Simulation summary

Formula  Symmetry  Case  Functional  Remark  Result
TaTe4  No. 124  -  PET-OMAD-S (machine-learned potential)  -  Voigt–Reuss–Hill shear modulus 21.98 GPa; VRH Young's modulus 54.23 GPa; elastic stiffness constant C11 80.93 GPa; elastic stiffness constant C12 10.31 GPa; elastic stiffness constant C13 9.68 GPa; elastic stiffness constant C33 84.22 GPa
hcp Ru  No. 194  -3.6% biaxial strain in the (11-20) plane  DFT-PBEsol  without LO-TO splitting  highest optical phonon frequency at Γ 328 cm^-1